{"formula": "PbCd5S6", "sg": "R3, #146", "case": "cell parameters taken from PbCd5Se6", "xc": "SevenNet-0 (machine-learned potential)", "remark": "without LO-TO splitting", "highest optical phonon frequency at Γ [cm-1]": 223}
{"formula": "Sr2CaPbTe4", "sg": "P2/m", "case": "+1.5% uniaxial strain along [001], other dimensions held", "xc": "BEEF-vdW", "remark": "without LO-TO splitting", "highest optical phonon frequency at Γ [cm-1]": 164}